Calculated properties

Q: What does SCAN+rVV10 give for Sr5Ga2(001) (C2/c, monoclinic) (12.1 Å thick film)?
A: The calculated Eg is 0.00 eV.

Q: What does hybrid DFT (HSE06) give for a neutral O_i center in Ti2Pt (I4/mmm, tetragonal) (simulation box of 27 atoms)?
A: The density of states N(E) averaged over approximately EF ± 0.4 eV is 0.498 states/eV per atom.

Q: What does DFT (r2SCAN) give for Mg2Ag4Ga2OF13 (P1, triclinic) (small pair separation)?
A: The closest separation of the O atom pair is 2.682 angstrom.

Q: What does PBEsol+SOC give for a (001) film of Ta2Rh2In (about 8 Å thick (on the ordered crystal's own axes), with V for the outermost Ta)?
A: The electron work function is 3.90 eV.

Q: What does DFT (r2SCAN) give for Mn3IrSi(110) (P2_13, cubic) (8.8 Å thick film) (remark: doubtful)?
A: The surface energy per unit area is 2.01 J/m2.

Q: What does DFT (PBEsol) give for NbMoN2(11-20) (P6_3/mmc, hexagonal) (7.2 Å thick film)?
A: The electron work function is 3.89 eV.

Task: estimate the DFT (PBEsol) result for a neutral Ge vacancy in GeSi2 (P63/mmc) (36-atom cell) (remark: doubtful: the moment doesn't fit the electron count, so bands are partly filled on this k-mesh).
Answer: total spin moment per cell 0.676 Bohr magnetons and maximum local spin moment 0.106 Bohr magnetons

Task: estimate the r2SCAN+SOC result for ZrMo3C2N2(010) (C2/m, monoclinic) (5.9 Å thick film).
Answer: density of states N(E) averaged over approximately EF ± 0.2 eV 0.548 states/eV per atom

Q: What does SevenNet-0 (machine-learned potential) give for CaAs2(001) (Pnma, orthorhombic) (10.4 Å thick film)?
A: The surface energy per unit area is 0.51 J/m2.

Q: What does hybrid DFT (HSE06) give for Rb2NiBr5(100) (I4mm, tetragonal) (11.1 Å thick film)?
A: The surface energy per unit area is 0.10 J/m2.

Q: What does MS0 give for Pt6Ga8Si(10-11) (R-3, rhombohedral) (11.7 Å thick film) (remark: doubtful: it includes the strain energy of another functional's geometry)?
A: The surface energy per unit area is 1.41 J/m2.

Task: estimate the hybrid DFT (HSE06) result for SrAgCu(100) (I-4m2, tetragonal) (4.3 Å thick film).
Answer: calculated Eg 0.00 eV

Task: estimate the DFT (PBEsol) result for the (001) surface of YZr2N3 (I4/mmm) (20.9 Å film).
Answer: electron work function 2.39 eV

Task: estimate the PET-OMAD-S (machine-learned potential) result for NbRu3Ge2(101) (P4/mmm, tetragonal) (8.6 Å thick film).
Answer: surface energy per unit area 2.09 J/m2

Q: What does PBEsol+SOC give for CaF2-type nickel disilicide?
A: The density of states N(E) averaged over approximately EF ± 0.4 eV is 0.293 states/eV per atom.

Q: What does DFT (PBEsol) give for Ba6ZrO8 (Fm-3m, cubic)?
A: The K0 is 82 GPa.

Task: estimate the hybrid DFT (HSE06) result for Zr2GaC (R-3m, rhombohedral).
Answer: calculated Eg 0.00 eV

Q: What does r2SCAN+rVV10 give for Cr substituting for Al in Al6Ge5 (R-3c) (1 in 24) (remark: doubtful: it includes the strain energy of another functional's geometry)?
A: The energy of substitution is 1.03 eV.

Q: What does MS2 give for ordered Hf0.5Zr0.5O2 (I4_1/a, tetragonal)?
A: The calculated max. energy gap near EF is 4.580 eV and the calculated highest occupied to lowest unoccupied eigenvalue gap is 4.580 eV.

Task: estimate the HSE12s result for RuCu2Al3(110) (P4/mmm, tetragonal) (12.8 Å thick film) (remark: doubtful: it includes the strain energy of another functional's geometry).
Answer: surface energy per unit area 1.63 J/m2

Q: What does TASK give for AgZnGa(110) (I4mm, tetragonal) (12.2 Å thick film)?
A: The electron work function is 4.01 eV.

Task: estimate the r2SCAN+SOC result for La3IrAu(110) (Cmcm, orthorhombic) (11.9 Å thick film).
Answer: electron work function 2.80 eV

Q: What does DFT (PBEsol) give for Si substituting for Ge (5-fold site) in CaPdPtGe2 (Cmme) (1 in 12)?
A: The density of states N(E) averaged over approximately EF ± 0.4 eV is 0.481 states/eV per atom.

Q: What does DFT (r2SCAN) give for Cl substituting for Se (site 1 of 9) in Hf3Zr2SSe9 (P3m1) (1 in 36) (remark: doubtful: it includes the strain energy of another functional's geometry)?
A: The energy of substitution is -0.55 eV.